adsorption system of Cl$_{2}$ on hydroxylated Al$_{2}$O$_{3}$(0001) (α phase), 15.3 bridging OH nm^-2, not dissociated, surface concentration 0.73E14 cm-2; HSE06-D3//r²SCAN+rVV10 (remark: not checked against measurements); energy of adsorption, negative when adsorption is favorable: -0.53 eV